PtNO2F6 in Cmmm, under 1 GPa pressure | r2SCAN+D3(BJ) (remark: doubtful: two programs disagree under rVV10) | unit-cell parameter a: 6.488 Å
SrLa2Te2F4 in I4/mmm | HISS | calculated direct band gap: 1.636 eV | hole effective mass mh* harmonically averaged over directions: 0.401 m_0 | Hill shear modulus: 40.60 GPa | Young's modulus (Voigt–Reuss–Hill average): 102.7 GPa | elastic constant C11: 127.8 GPa | elastic constant C12: 51.98 GPa
RhClBr2 in C2/m | SCAN+rVV10 | volume per atom: 24.7 A^3/atom
KYO2 in P63/mmc | DD-r2SCANH | calculated direct band gap: 7.264 eV
RhAl6Ge2 in P-62m | LDA | E_form: -0.30 eV per atom
Mg3ZnO4 in Cmmm, (001) in-plane biaxial strain of +2% | r2SCAN | d_max from O to its first coordination shell: 2.178 Å | ε⊥ (normal to the (001) plane): -0.974 %
MnPtNi4 in Cmmm | SevenNet-l3i5 (machine-learned potential) | lowest zone-centre optic mode frequency (negative when imaginary): 117.2 cm-1
Ba2SrLa3Ca6 in I4mm | HSE12s | calculated band gap: 0.00 eV